First-principles data

Formula; Case; Theory; Remark; Result
organosilicate glass (SiCOH) with one methyl group to three Si (modelled as Si30C10O55H30); one NO molecule, at one cell's lowest site, centred 2.82 Å from the nearest atom of the undisturbed glass, closest contact O to H 2.70 Å; r2SCAN on r2SCAN+rVV10 geometries; "not checked against measurements; the glass is a bond-switching model; the search can miss sites where the gas takes an electron or reacts"; solution energy (from the free gas, negative if bound) -0.11 eV
clean (110)-oriented RuAl surface; "C atom (in C4H4S; bonded to H, C and S, and to Al and Ru of the surface) of reacted thiophene (rearranged), coverage 1.00 × 10¹⁴ cm⁻²"; PBEsol ΔSCF on r2SCAN+rVV10 geometries; "not checked against measurements; other products may be lower"; core-level C 1s binding-energy shift (relative to C bonded to H, C and S in gaseous thiophene, after adding the adsorbate-free surface's work function) -1.44 eV